Computed values

formula  space group  case  experiment  method  remark  theoretical energy band gap [eV]
PbCdSTe  R3m  (11-20) surface, 6.3 Å film  -  AM05  -  1.93
Mo2InGaO8  Imm2  -  -  r²SCAN  -  0.00
tetragonal Ba2MgS2I2  I4/mmm  (100) surface, 5.0 Å film  -  HISS  -  4.32
tetragonal PbSnS2  P4/mmm  -  PbSnS2 (Pnma): optical gap 1.05 eV  AM05  -  0.00
ScPt2Si  Cmcm  (010) surface, 9.8 Å film  -  PBEsol  -  0.00
Sc4Cu2ZnAl  R-3m  -  -  TASK  -  0.00
orthorhombic Zr2PdSi2  Immm  (100) surface, 7.6 Å film  -  HSE06  -  0.00
VSiSb  P4/nmm  (100) surface, 5.3 Å film  -  HSE12s  -  0.00
Cu2CrSe4  I-42m  sheet, 1 layer  -  HSE06  -  0.97
monoclinic Ba2SnTe3  C2/c  (001) surface, 9.0 Å film  -  HISS  -  2.41
monoclinic Sc3Ag3Te2Se4  C2/m  -  -  GW (G0W0 from r2SCAN)  -  1.45
Cs2Y2S3Te  P3m1  (11-20) surface, 8.3 Å film  -  HISS+SOC  -  3.02
monoclinic HfNb2Mo8  C2/m  (110) surface, 9.3 Å film  -  HSE06  -  0.00
Hg3S2Se  P3m1  (11-20) surface, 8.4 Å film  -  HSE06  doubtful: the cells may differ in a second way, such as a distortion that only some of them made, so their differences needn't come from the stated change  1.44
Pb4CdS5  I4  (110) surface, 19.4 Å film  -  HISS  -  2.02
trigonal In2AlNAs2  P3m1  (11-20) surface, 3.9 Å film  -  HSE06  -  2.46
Ga3AlBAs5  Cm  (010) surface, 7.7 Å film  -  sX-LDA  -  1.26
monoclinic Zr8N3O2  C2/m  (110) surface, 16.5 Å film  -  r²SCAN  -  0.00
trigonal LaIrCoO6  P312  (11-20) surface, 10.1 Å film  -  HSE06  doubtful  0.83
orthorhombic Ba2CaTi3F18  Immm  -  -  PBEsol  -  4.62
monoclinic In5Ga3Te2Se6  Cm  free-standing 2D crystal, 1 layer  -  HSE06+D3  -  2.32
Be2Sn2P3Bi  P1  -  -  HSE03  -  0.56
orthorhombic WRh3  Pmmn  -  -  TM  -  0.00
Cu2CdSiS4  I-42m  (100) surface, 8.1 Å film  bulk Cu2CdSiS4 (wurtz-stannite, Pmn21): band gap 2.45 eV (300 K, indirect)  HISS  -  1.70
monoclinic Zr2RhAu6  C2/m  (100) surface, 12.0 Å film  -  WC  -  0.00
monoclinic MgMnF4  C2/c  (010) surface, 10.8 Å film  -  r²SCAN  -  3.41
Mn2GeSe4  I-42m  -  -  HSE06  not the ground state  1.61
TaMoSe3Te  Cm  -  -  r2SCAN+D3(BJ)  -  0.00
Hg3STe2  Cmc21  -  -  HSE03  -  0.00
orthorhombic Ba3O  Cmme  (110) surface, 6.0 Å film  -  HSE06  -  0.00
tetragonal YPt2Cu2  I4/mmm  -  -  HSE06  -  0.00
monoclinic Sc6ON4  C2/m  -  -  HSE06  -  0.00